crystal, system, functional, remark, partial charge of the reacting O atom at the transition state from Bader analysis [e], partial charge of the reacting H atom at the transition state from Bader analysis [e], partial charge of the reacting Ru atom at the transition state from Bader analysis [e], partial charge of the reacting C atom at the transition state from Bader analysis [e]
amorphous SiO2 with 4.1×10¹⁴ OH/cm², "reaction O-H* + Ru(tmm)(CO)3 → O-Ru(CO)3(tmm·H)* (Ru(tmm)(CO)3 = tricarbonyl(trimethylenemethane)ruthenium) at a full inhibitor layer of trimethoxy(phenyl)silane (bound by SiPh(OMe)3 + H* → SiC8H11O2* + CH4O; 2.1 per nm²), 1.45 nm² surface unit cell", r2SCAN+rVV10, one patch of a glass that a learned potential made; the slab has a lower form, -1.55, 0.14, 0.99, -0.10